With DFT-LDA, we obtain for SnCs₄GeICl₁₁ (Cm, #8) (remark: doubtful: it includes the strain energy of another functional's geometry) an energy of mixing ΔE_mix (reference states: Cs₄SnGeCl₁₂ and Cs₄SnGeI₁₂, both in space group R3̄m) of 9.979 meV per atom.

With r2SCAN meta-GGA, we obtain for SnCs₄GeI₁₁Cl (Cm, #8) an energy of mixing ΔE_mix (reference states: Cs₄SnGeCl₁₂ and Cs₄SnGeI₁₂, both in space group R3̄m) of 6.419 meV per atom.